With r2SCAN, we obtain for a (10-11) slab of titanium carbide Ti8C5 [R-3m] (terminated by a half-occupied layer of C, with 4 Ti beneath) an outward relaxation of surface C atoms relative to the slab center of -0.25 Å.
With r2SCAN, we obtain for a (100) slab of scandium iron carbide ScFeC2 [P4/nmm] (ScFeC2-terminated, with ScFeC2 beneath) an outward relaxation of surface Sc atoms relative to the slab center of -0.18 Å and an outward relaxation of surface Fe atoms relative to the slab center of 0.04 Å.
With r2SCAN, we obtain for a (110) slab of calcium tantalum oxide Ca2Ta2O7 [C2/m] (O-terminated, with O and Ca beneath) an outward relaxation of surface O atoms relative to the slab center of -0.07 Å.
With r2SCAN, we obtain for the (010) surface of C49 HfSi2 [Cmcm] (ending in Si over Hf) an outward relaxation of surface Si atoms relative to the slab center of -0.21 Å.
With r²SCAN+U, we obtain for a (100)-oriented TiGeVO6 surface [P42nm] (terminated by 3 O, with TiGeV beneath) an outward relaxation of surface O atoms relative to the slab center of 0.06 Å.
Calculations on a (10-11) slab of Pt-Cu-Ag compound Pt3CuAg2 [P-3m1] (terminated by a half-occupied layer of Cu, with Pt beneath) with r2SCAN yield an outward relaxation of surface Cu atoms relative to the slab center of -0.55 Å.
Calculations on the (110) surface of BaAl4Sb2O12 [I4/m] (ending in half a plane of Ba over 3 O) with r2SCAN yield an outward relaxation of surface Ba atoms relative to the slab center of -0.34 Å.
Calculations on a (011)-oriented BaCu2Ge2O7 surface [Pnma] (terminated by a half-occupied layer of O, with a half-occupied layer of O and Ge beneath) with r2SCAN yield an outward relaxation of surface O atoms relative to the slab center of -0.42 Å.